Computed values

| Formula | Space group | Method | Density of states at the Fermi level [per eV per atom] |
|---|---|---|---|
| B1 Ir1 N1 Y1 | #129 | DFT-r2SCAN | 0.13 |